First-principles data

Al$_{2}$AsPS$_{4}$Se$_{4}$ (P$\bar{4}$, tetragonal), superlattice period 2 + 2 by DFT (LDA) → harmonic mean of the directional hole effective masses 0.839 m_0